Calculated properties

HSE06 run on vacant O site near the interface of SiO2 on the (110) surface of Si0.75Ge0.25 strained to Si, 2-coordinated site (all Si) in amorphous SiO2, 0.3 Å away from interface 1 (remark: one site in one model) finished: net spin magnetic moment in charge state -2 = 0.00 Bohr magnetons, d_min(Si–Si) across the vacancy, q = -2 = 3.82 Å
r2SCAN run on BN in P6_3mc, hexagonal, wurtzite phase, under uniaxial tensile stress in the [2-1-10] direction finished: Young's modulus E in the linear elastic regime = 953 GPa
RPBE//rev-vdW-DF2 run on the reaction CH3CH2CH3* → CH3CH2CH2* + H* on Ir(100) (remark: the reactant is unbound in this method, so this means little) finished: energy barrier for the surface reaction from the adsorbed initial state = 0.61 eV
ωB97M-V/SMD//B3LYP-D4 run on aqueous cleavage of the Si-Si bond of SiH(NH2)2-SiH3 (a cluster model of silicon-rich nitride) by water, extra explicit H2O: 3, medium: pure water, mechanism: associative (remark: this method missed its lab check) finished: electronic energy of the entrance-channel complex relative to the separated-reactant asymptote = -28.6 kJ/mol, ΔEel(separated reactants → TS1, Si–O formation + 2 H transfers) = 33.6 kJ/mol, electronic energy of adduct IM1 with respect to the separated reactants = -63.8 kJ/mol, relative electronic energy of TS2 (H transfer, separated reactants as zero) = -27.4 kJ/mol, electronic energy of the second intermediate (adduct) relative to the isolated reactants = -54.1 kJ/mol, electronic energy of the third transition state (formation of the Si–O bond) with respect to the isolated reactants = -24.2 kJ/mol
r²SCAN-D4//ωB97X-D3(BJ) run on vapor-phase conversion of Co(CH2CHCH2)(CO)3 and SiH2I2 into CoI(CO)3 and SiH2ICH2CHCH2 by exchange of ligands (remark: not checked against measurements) finished: activation enthalpy ΔH‡ at 298 K for the triplet pathway from isolated reactants = 172.2 kJ/mol
ωB97M-V/SMD//B3LYP-D4 run on the aqueous cleavage of the Si-N bond of Si(NHSiH3)2F-NHSiH3 (a cluster model of silicon nitride) by acid hydrolysis with H3O⁺, 3 further explicit waters, etchant at 1 mol/L, associative path (remark: this method missed its lab check; in ωB97M-V/SMD it lies below a neighboring minimum, so is no barrier from that side) finished: G(TS2) − G(separated reactants) for H transfer at 25 °C = 31.7 kJ/mol, ΔG(separated reactants → H-transfer TS3) at 25 °C = 29.2 kJ/mol
LAK on r²SCAN geometries run on amorphous Ga-Zn oxide (Ga:Zn = 1:2), O atom (bonded to 4 Zn at 1.92 to 2.10 Å), defect-free, quenched sample 6 (remark: such values missed their lab check; a learned potential made the glass) finished: ¹⁷O quadrupole coupling C_Q (eQV_zz/h) = 3.57 MHz
ωB97X-D3(BJ) run on protonolysis reaction W(CH3O)F5(g) + CH3OH(g) → W(CH3O)2F4(g) + HF(g) finished: W–O internuclear separation for the new bond in the first-listed product = 1.84 Å, first-product Mayer bond order for the newly created W–O bond = 1.25, partial atomic charge (Hirshfeld) on W in product 1 = 0.91 e, new H–F bond length in the second product = 0.93 Å, Mayer bond index for the H-F bond formed in the second product = 0.97